compound  symmetry  case  lab value  functional  remark  result
monoclinic Y₃Co₂Sn₃  C2/m, no. 12  (010) surface, 6.5 Å thick film  -  HSE06 hybrid DFT  -  calculated energy gap 0.00 eV
wurtzite CdTe  -  (10-10) surface, 15.8 Å thick film  CdTe (F-43m): ionisation energy = 5.72 eV  r2SCAN meta-GGA  -  ionization potential 5.54 eV
Hf2TaNbGe2  Immm  Sc substituting for Hf, 1 in 10  -  HSE06 hybrid DFT  doubtful: it includes the strain energy of another functional's geometry  ΔE_sub 0.13 eV
monoclinic Ni₂Mn₃O₈  C2/m, no. 12  -  -  N12  -  calculated largest gap near E_F 0.313 eV; calculated energy separation between the highest filled and lowest empty states 0.313 eV
tetragonal ScTiNi₄Al₂  P4/mmm, no. 123  Cd_Al (14-fold site), site fraction 1/8  -  r²SCAN+SOC  doubtful: it includes the strain energy of another functional's geometry  ΔE_sub 1.20 eV
orthorhombic SrPd₄Si  Pmma, no. 51  Y_Sr, site fraction 1/4  -  MACE-MPA-0 (machine-learned potential)  -  ΔE_sub -0.88 eV
tetragonal Mg₃PtAu₂  P4/mmm, no. 123  (101) surface, 9.1 Å thick film  -  rev-vdW-DF2  -  electronic DOS in a window of about ±0.2 eV centered on the Fermi energy 0.358 states/eV per atom
tetragonal CaCu₆Si₂  P4/mmm, no. 123  -  -  HSE03  -  electronic DOS in a window of about ±0.4 eV centered on the Fermi energy 0.241 states/eV per atom
trigonal K₂NbCl₆  P-3m1, no. 164  (0001) surface, 11.3 Å thick film  -  HISS+SOC  -  calculated energy gap 0.00 eV
rhombohedral La₂YSc  R3m, no. 160  (11-20) surface, 7.0 Å thick film  -  r²SCAN+SOC  doubtful: it includes the strain energy of another functional's geometry  surface energy per unit area 0.91 J/m²
tetragonal Nb₁₄FePt  P4/mmm, no. 123  neutral Vac_Nb (site 3 of 5), vs. pure elements, 32 atoms/cell  -  BEEF-vdW  doubtful: it includes the strain energy of another functional's geometry  formation energy E_f 1.83 eV
tetragonal LiBr  P4₂/mnm, no. 136  Se_Br, site fraction 1/16  -  r2SCAN meta-GGA  -  ΔE_sub 2.86 eV
tetragonal YRh₅SnP₂  P4/mmm, no. 123  neutral Rh_Sn, simulation box of 36 atoms  -  r2SCAN meta-GGA  -  average outward displacement of the defect's nearest neighbors -0.058 Å; maximum displacement of a host atom from its unrelaxed position 0.065 Å
tetragonal WMo₂O₆  P4₂/mnm, no. 136  (001) surface, 16.2 Å thick film  -  TASK  -  WF 3.27 eV
triclinic Nb₄NiPdS₈  P-1, no. 2  -  -  DFT (PBEsol)  -  polycrystalline longitudinal elastic wave velocity v_l 5.613 km s⁻¹; shear sound speed (polycrystalline) 2.984 km s⁻¹; Debye temperature derived from elastic moduli 391.0 K
tetragonal ZrAg₂  I4/mmm, no. 139  -  -  HSEsol  -  electronic DOS in a window of about ±0.4 eV centered on the Fermi energy 0.362 states/eV per atom